crystal  symmetry  theory  result
tetragonal Ni5GeP  P4/mmm, No. 123  r2SCAN meta-GGA  number of electrons in occupied 3d states per Ni atom 8.9; occupied Ni 3d band center relative to the Fermi level -2.42 eV; number of electrons in occupied 4s states per Ge atom 1.5; occupied Ge 4s band center relative to the Fermi level -10.30 eV; number of electrons in occupied 4p states per Ge atom 3.2; occupied Ge 4p band center relative to the Fermi level -5.03 eV
Cs2Li12Te7  P-3  r2SCAN+rVV10  number of electrons in occupied 5p states per Cs atom 6.0; cesium 5p band centre (filled states only, valence band top at zero) -8.64 eV; number of electrons in occupied 5s states per Te atom 1.8; tellurium 5s band centre (filled states only, valence band top at zero) -10.27 eV; number of electrons in occupied 5p states per Te atom 5.3; tellurium 5p band centre (filled states only, valence band top at zero) -1.75 eV
monoclinic Mg3Ga2Br8  C2/m, No. 12  r2SCAN+rVV10  number of electrons in occupied 4s states per Ga atom 2.0; gallium 4s band centre (filled states only, valence band top at zero) -2.87 eV; number of electrons in occupied 4p states per Ga atom 0.9; number of electrons in occupied 4p states per Br atom 5.6; bromine 4p band centre (filled states only, valence band top at zero) -2.37 eV
triclinic C12H9BrN2O  P-1, No. 2  r2SCAN+rVV10  number of electrons in occupied 2p states per N atom 3.6; nitrogen 2p band centre (filled states only, valence band top at zero) -5.03 eV; number of electrons in occupied 4p states per Br atom 5.1; bromine 4p band centre (filled states only, valence band top at zero) -2.63 eV
orthorhombic K2PbNiF6  Pmmn, No. 59  r2SCAN+U  number of electrons in occupied 3d states per Ni atom 8.1; nickel 3d band centre (filled states only, valence band top at zero) -2.06 eV; number of electrons in occupied 2p states per F atom 5.7; fluorine 2p band centre (filled states only, valence band top at zero) -3.18 eV
tetragonal Mg2PdAu  P4/mmm, No. 123  r2SCAN meta-GGA  number of electrons in occupied 4d states per Pd atom 9.7; occupied Pd 4d band center relative to the Fermi level -3.02 eV; number of electrons in occupied 5d states per Au atom 9.8; occupied Au 5d band center relative to the Fermi level -5.24 eV
monoclinic Ir4Sn3Si  Pm, No. 6  r2SCAN meta-GGA  number of electrons in occupied 3p states per Si atom 2.6; occupied Si 3p band center relative to the Fermi level -4.27 eV
orthorhombic TmCoGe  Pnma, No. 62  r2SCAN meta-GGA  number of electrons in occupied 4p states per Ge atom 3.2; occupied Ge 4p band center relative to the Fermi level -3.12 eV
orthorhombic Th2Ru2Tl  Cmmm, No. 65  r2SCAN meta-GGA  number of electrons in occupied 6d states per Th atom 2.6; occupied Th 6d band center relative to the Fermi level -2.54 eV; number of electrons in occupied 5f states per Th atom 0.7; occupied Th 5f band center relative to the Fermi level -1.70 eV; number of electrons in occupied 4d states per Ru atom 7.3; occupied Ru 4d band center relative to the Fermi level -2.25 eV
K2InSn2Cl7  Imm2  r2SCAN+rVV10  number of electrons in occupied 3p states per K atom 6.0; potassium 3p band centre (filled states only, valence band top at zero) -13.09 eV; number of electrons in occupied 5s states per In atom 2.0; indium 5s band centre (filled states only, valence band top at zero) -2.58 eV; number of electrons in occupied 5p states per In atom 0.6; number of electrons in occupied 5s states per Sn atom 1.9
tetragonal Ac2AgO4  I4/mmm, No. 139  r2SCAN meta-GGA  number of electrons in occupied 2p states per O atom 4.7; occupied O 2p band center relative to the Fermi level -1.94 eV
rhombohedral Rb6NpO6  R-3, No. 148  r2SCAN+U  number of electrons in occupied 4p states per Rb atom 5.9; rubidium 4p band centre (filled states only, valence band top at zero) -10.48 eV; number of electrons in occupied 6d states per Np atom 1.8; neptunium 6d band centre (filled states only, valence band top at zero) -2.24 eV; number of electrons in occupied 5f states per Np atom 3.5; neptunium 5f band centre (filled states only, valence band top at zero) -0.91 eV
cubic Fr2AgInBr6  Fm-3m, No. 225  r2SCAN+rVV10  number of electrons in occupied 4d states per Ag atom 9.9; silver 4d band centre (filled states only, valence band top at zero) -2.38 eV; number of electrons in occupied 5s states per In atom 0.9; indium 5s band centre (filled states only, valence band top at zero) -6.17 eV; number of electrons in occupied 5p states per In atom 1.5; number of electrons in occupied 4p states per Br atom 5.5
tetragonal In2Ga9Sn  P4/mmm, No. 123  r2SCAN meta-GGA  number of electrons in occupied 5s states per In atom 1.1; occupied In 5s band center relative to the Fermi level -4.84 eV; number of electrons in occupied 5p states per In atom 1.7; occupied In 5p band center relative to the Fermi level -4.61 eV; number of electrons in occupied 4s states per Ga atom 1.3; occupied Ga 4s band center relative to the Fermi level -5.01 eV
Y2PtCuGa4  Amm2  r2SCAN meta-GGA  number of electrons in occupied 4d states per Y atom 2.2; occupied Y 4d band center relative to the Fermi level -2.74 eV; number of electrons in occupied 5d states per Pt atom 8.9; occupied Pt 5d band center relative to the Fermi level -3.92 eV; number of electrons in occupied 3d states per Cu atom 9.6; occupied Cu 3d band center relative to the Fermi level -3.56 eV
tetragonal LaCu2GaAl  P4/nmm, No. 129  r2SCAN meta-GGA  number of electrons in occupied 5d states per La atom 2.3; occupied La 5d band center relative to the Fermi level -2.17 eV; number of electrons in occupied 4f states per La atom 0.1; occupied La 4f band center relative to the Fermi level -1.70 eV; number of electrons in occupied 3d states per Cu atom 9.7; occupied Cu 3d band center relative to the Fermi level -3.27 eV